DFT results

Y2Ti2GeSi [P4mm] was studied in rSCAN, where its electronic DOS in a window of about ±0.4 eV centered on the Fermi energy equals 0.915 states/eV per atom.
As substituting for N in Ga3NP2 [P3m1] (1 in 4) was studied in r²SCAN, where its calculated energy gap between occupied and unoccupied states equals 0.000 eV.
Within PBEsol, a (112̄0)-oriented surface of hexagonal WTaN₂ [P6̄m2, #187] (4.4 Å thick film) is found to have an electronic DOS in a window of about ±0.2 eV centered on the Fermi energy of 0.844 states/eV per atom.
Within PBEsol, a (001)-oriented surface of alpha-cristobalite-like CO₂ [P4₁2₁2, #92] (5.6 Å thick film) is found to have a mean nearest-neighbour (NN) spacing of 1.308 angstrom, a geometric slab thickness excluding atomic radii of 5.513 angstrom and a minimum atomic pair distance r_min of 1.186 angstrom.
Within r2SCAN+D3(BJ), a sheet of 2H-WSSe [P63mc] (1 layer) (remark: doubtful) is found to have an ionization potential of 5.97 eV.
A (101̄0)-oriented surface of wurtzite AlN [P6₃mc, #186] (8.0 Å thick film) was studied in HSE06@PBE, where its calculated E_g equals 3.86 eV. In experiments on bulk AlN (adamantine, P63mc), the band gap is 6.2 eV (300 K).
MgInPO5 [P21/c] was studied in MACE-MPA-0 (machine-learned potential), where its B_0 equals 59 GPa.
Co2Ni [P-3m1] was studied in MEAM (force field), where its average volume per atom equals 11.0 Å3/atom.
Ni substituting for Li (next to 1 Co, 3 Cu and 4 Li) in Li4CoCuIn2 [R3m] (1 in 16) was studied in MACE-MPA-0 (machine-learned potential), where its substitution energy equals 0.51 eV.
A (001)-oriented surface of Pt2Mo-type Ni₂Mo [Immm, #71] (15.2 Å thick film) was studied in PBEsol, where its calculated E_g equals 0.00 eV.
A (100)-oriented surface of monoclinic ordered Zr₀.₅Ti₀.₅Ge₀.₅Si₁.₅ [C2, #5] (4.3 Å thick film) was studied in PBEsol, where its mean nearest-neighbour (NN) spacing equals 2.511 angstrom, its geometric slab thickness excluding atomic radii equals 2.815 angstrom and its minimum atomic pair distance r_min equals 2.438 angstrom.
A (100)-oriented surface of orthorhombic ZrHfN [Cmmm, #65] (3.7 Å thick film) was studied in AM05 (remark: doubtful: it includes the strain energy of another functional's geometry), where its specific surface energy equals 2.41 J/m².
Within PBE, neutral antisite P on the B sublattice in tetragonal BP [I4̄m2, #119] (biaxial ε_∥ = +1.5% on (001), 32 atoms/cell) is found to have an average outward displacement of the defect's nearest neighbors of 0.231 angstrom and a greatest distance moved by any host atom of 0.231 angstrom.
rocksalt PbSe [Fm3̄m, #225] was studied in SevenNet-l3i5 (machine-learned potential), where its E_form equals -0.57 eV atom⁻¹. As measured, it has a formation enthalpy of -24.6 kcal/mol (298 K).
Within PBE, a (112̄0)-oriented surface of rhombohedral AlScLa₂O₆ [R3̄, #148] (8.3 Å thick film) is found to have an electron affinity of 2.11 eV.
Within LDA, a (110)-oriented surface of zincblende AlP [F4̄3m, #216] (9.7 Å thick film) is found to have a calculated E_g of 1.00 eV. In experiments on bulk AlP (sphalerite, F-43m), the band gap is 2.5 eV (298 K).